Computed values

La2GaAlO6 (lanthanum gallium aluminum oxide) [P4/mmm, tetragonal] was studied in PBE, where its formation energy from the elements equals -3.0 eV atom⁻¹. Within LDA, WSnS4 (tungsten tin sulfide) [P3m1, trigonal] is found to have a formation energy from the elements of -0.5 eV atom⁻¹. Within PW91, antiperovskite MgCo3C [Pm-3m] (remark: doubtful: it includes the strain energy of another functional's geometry) is found to have a formation energy from the elements of -0.1 eV atom⁻¹. Within r²SCAN, Laves phase CsBi2 [Fd-3m] is found to have a formation energy from the elements of -0.3 eV atom⁻¹. the Fe-Pt-Co compound Fe2PtCo [Pmm2, orthorhombic] was studied in PET-OMat-S (machine-learned potential), where its formation energy from the elements equals -0.1 eV atom⁻¹. Within PBE, ordered WS0.25Se1.75 [Pm, monoclinic] (remark: doubtful: it includes the strain energy of another functional's geometry) is found to have a formation energy from the elements of -0.6 eV atom⁻¹. Within PBE, cubic PbTiO3 [Pm-3m] (started as Pm-3m) (remark: doubtful: it includes the strain energy of another functional's geometry) is found to have a formation energy from the elements of -2.2 eV atom⁻¹. In the lab, PbTiO3 (distorted CaTiO3 type, P4mm) shows a formation enthalpy of -286.5 kcal/mol (298 K). SrPbTi2S6 (strontium lead titanium sulfide) [P4/mmm, tetragonal] was studied in PW91 (remark: doubtful: it includes the strain energy of another functional's geometry), where its formation energy from the elements equals -1.3 eV atom⁻¹. Within PET-OMat-S (machine-learned potential), Sn6Pb5Si (tin lead silicide) [P1, triclinic] is found to have a formation energy from the elements of 0.2 eV atom⁻¹. ordered Si0.3125Ge0.6875 [P3m1, trigonal] was studied in PET-OMat-S (machine-learned potential), where its formation energy from the elements equals 0.0 eV atom⁻¹. In2NSb [P3m1, trigonal] was studied in PW91, where its formation energy from the elements equals 0.2 eV atom⁻¹. Within PBE, the La-Ag-Al compound LaAgAl3 [I4mm, tetragonal] is found to have a formation energy from the elements of -0.4 eV atom⁻¹. the W-Ag compound W4Ag3 [Fmm2, orthorhombic] was studied in PBE, where its formation energy from the elements equals 0.4 eV atom⁻¹. AlInSb2 [F-43m] was studied in PBE (remark: doubtful: it includes the strain energy of another functional's geometry), where its formation energy from the elements equals -0.1 eV atom⁻¹. Mg2ZnP2 (magnesium zinc phosphide) [I4/mmm, tetragonal] was studied in PET-OMat-S (machine-learned potential), where its formation energy from the elements equals -0.4 eV atom⁻¹. Al2InGa3N6 (aluminum indium gallium nitride) [P31m, trigonal] was studied in PET-OMat-S (machine-learned potential), where its formation energy from the elements equals -0.7 eV atom⁻¹. Within rSCAN, SnGeSiO6 [P2] (remark: doubtful: it includes the strain energy of another functional's geometry) is found to have a formation energy from the elements of -2.0 eV atom⁻¹. Within MACE-MPA-0 (machine-learned potential), Co6PbSb (cobalt lead antimonide) [P4/mmm, tetragonal] is found to have a formation energy from the elements of 0.3 eV atom⁻¹. Within SevenNet-l3i5 (machine-learned potential), RuSTe [Cm, monoclinic] is found to have a formation energy from the elements of -0.3 eV atom⁻¹. Gd2Ge2O7 [Fd-3m] was studied in PBE+U, where its formation energy from the elements equals -3.0 eV atom⁻¹. Sn3Si4Ge7 [R3m, rhombohedral] (R3m configuration, 14% heteroatomic pairs) was studied in AM05, where its formation energy from the elements equals 0.1 eV atom⁻¹. the Ta-Rh-Co compound Ta4Rh3Co9 [P-6m2, hexagonal] was studied in PBE, where its formation energy from the elements equals -0.3 eV atom⁻¹. ScIn2N3 [P3m1] was studied in PBEsol, where its formation energy from the elements equals -0.6 eV atom⁻¹. Within PBEsol, Y2Sc2InN5 (yttrium scandium indium nitride) [C2/m, monoclinic] is found to have a formation energy from the elements of -1.5 eV atom⁻¹.